compound, symmetry, system, method, remark, result
orthorhombic TaMo5, Cmmm, "+2% biaxial strain parallel to (001), zero out-of-plane strain", PBE, -, mean distance to the nearest neighbour 2.770 Å; shortest distance from Mo to its first shell of neighbours 2.756 Å; longest distance from Mo to its first shell of neighbours 3.277 Å
monoclinic InGaAl2O6, Cm, "+4.5% biaxial strain parallel to (010), zero out-of-plane strain", PBEsol, -, mean distance to the nearest neighbour 1.893 Å; shortest distance from O to its first shell of neighbours 1.802 Å; longest distance from O to its first shell of neighbours 2.248 Å
ZrSSe, -, nanosheet, PBEsol, -, mean distance to the nearest neighbour 2.580 Å; height between the outermost atoms 3.219 Å; lattice constant a 3.686 Å; lattice constant b 6.379 Å; mean distance from the Zr site to its 6 nearest neighbours 2.613 Å
orthorhombic GeSiO4, Cmmm, +2% axial strain along [001] at fixed cross-section, PBEsol, -, mean distance to the nearest neighbour 1.827 Å; shortest distance from O to its first shell of neighbours 1.808 Å; longest distance from O to its first shell of neighbours 1.928 Å
beta-NaS, P63/mmc, "+3% biaxial strain in the (11-20) plane, other dimensions held", PBEsol, -, mean distance to the nearest neighbour 2.534 Å; shortest distance from S to its first shell of neighbours 2.161 Å; longest distance from S to its first shell of neighbours 2.161 Å
hexagonal HfRhGe, P-62m, "+3% biaxial strain parallel to (10-10), zero out-of-plane strain", r²SCAN, -, mean distance to the nearest neighbour 2.639 Å; shortest distance from Hf to its first shell of neighbours 2.814 Å; longest distance from Hf to its first shell of neighbours 3.476 Å
orthorhombic SnSi3C4, Amm2, +1.6% axial strain along [100] at fixed cross-section, PBEsol, -, mean distance to the nearest neighbour 1.922 Å; shortest distance from Sn to its first shell of neighbours 2.084 Å; longest distance from Sn to its first shell of neighbours 2.115 Å
trigonal Ge2As2O5, P-3m1, in the unit cell of Ge2V2O5, rev-vdW-DF2, -, mean distance to the nearest neighbour 2.102 Å; mean distance from the As site to its 6 nearest neighbours 2.016 Å
In4SeS3, Pm, +3.6% shear strain between [001] and [010], PBEsol, -, mean distance to the nearest neighbour 2.539 Å; shortest distance from In to its first shell of neighbours 2.511 Å; longest distance from In to its first shell of neighbours 2.780 Å
tetragonal BaSrIrO4, I4mm, "[100], [001] shear strain component = +4.5%", PBEsol, -, mean distance to the nearest neighbour 2.155 Å; shortest distance from Ba to its first shell of neighbours 2.524 Å; longest distance from Ba to its first shell of neighbours 2.893 Å
monoclinic Co2PdFe, P21/m, "-2.25% biaxial strain parallel to (001), zero out-of-plane strain", PBEsol, -, mean distance to the nearest neighbour 2.431 Å; shortest distance from Fe to its first shell of neighbours 2.414 Å; longest distance from Fe to its first shell of neighbours 2.604 Å
tetragonal WCrO6, P4mm, in the unit cell of WMoO6, PBE, doubtful, mean distance to the nearest neighbour 1.768 Å; mean distance from the Cr site to its 5 nearest neighbours 1.804 Å